[DFT-r2SCAN] Al3RhRu2 [Cmmm]: formation energy per atom = -0.9 eV atom⁻¹
[DFT-r2SCAN] VWSi2C4 [P3m1]: formation energy per atom = 0.0 eV atom⁻¹
[AM05] Ag3Pd5 [Cmmm], uniaxial strain ∥ [010]: +0.8%: DOS within ~0.2 eV of EF = 0.824 states/eV per atom, energy relative to the unstrained structure = 0.235 meV atom⁻¹, σ (uniaxial, tension positive) = 0.746 GPa
[DFT-PBEsol] Ga2ZrLuLa [I-4m2], pressure: 2 GPa: wavenumber of the lowest-lying optical phonon at the Brillouin zone centre (negative if imaginary) = 84.03 cm^-1